formula	symmetry	system	functional	remark	result
Sb2S2Te	R3m	sheet, 2 layers	HISS	doubtful	electron affinity χ 3.96 eV
ScPo	P63/mmc	(11-20) surface, 6.0 Å film	BEEF-vdW	-	work function Φ 3.61 eV
RbKMg2H6	P4/mmm, no. 123	Cs atom occupying a K lattice site (Cs_K), 1 out of 4	optB86b-vdW	-	calculated largest energy gap near the Fermi level 2.409 eV; calculated electronic gap between occupied and empty levels 2.409 eV
NaTl2AlF6	Fm-3m, no. 225	-	PBEsol	-	volume 14.3 Å³ per atom
Rb2OsF6	Fm-3m	(111) surface, 14.9 Å film	PBEsol	-	mean density of states in a window of roughly ±0.2 eV centred on E_F 0.886 states/eV per atom; spin polarization ratio near the Fermi energy -100 %; largest single-site spin moment (m_max) 1.144 μ_B
Ba3IrO6	C2/m, no. 12	-	PBEsol	not the ground state	volume 16.4 Å³ per atom
Zr6CuTe2	P31m, no. 157	-	PBEsol	-	mean density of states in a window of roughly ±0.4 eV centred on E_F 0.706 states/eV per atom
PtAl3	Pnma, no. 62	(100) surface plane, d_slab = 10.2 Å	PBEsol	-	work function Φ 4.41 eV